Simulation summary

Formula, Symmetry, Case, Method, Remark, Surface energy [J/m^2]
tetragonal intermetallic RhCo₄(110) slab, I4/m, 4.0 Å film, DFT (r2SCAN), doubtful: it includes the strain energy of another functional's geometry, 2.63